crystal; space group; case; method; result
Al₂Ca₄Ga₄O₁₄; Cm; -; HSE; average volume per atom 15.4 Å3/atom
lithium thallium indium fluoride (LiTl₂In₃F₁₂); R-3m; -; r²SCAN; "computed direct gap E_g^dir 5.31 eV; computed E_g^SOC 5.04 eV"
cerium yttrium nitride (CeYN₂); R-3m; -; GGA-PBEsol; compression modulus 169 GPa
Al4Cr10O21; R3; (02-21) surface; r²SCAN; surface energy σ 2.18 J m⁻²
B₃Ba₇O₁₃PTe; P6₃mc; -; r²SCAN; magnetization M 0.00 μ_B/atom
MnFe3Al2; Cmmm; -; r²SCAN; average volume per atom 12.7 Å3/atom
Mo₄PoTe₇; P-3m1; -; r2SCAN+rVV10; average volume per atom 26.1 Å3/atom
aluminum chromium selenide (Al₄Cr₅Se₁₂); P2/m; -; r2SCAN+rVV10; "density 4.67 g/cm^3; formation energy ΔE_cp relative to the most competing phases 37 meV per atom; E_coh 4.01 eV atom⁻¹; Fermi-level density of states 0.23 per eV per atom"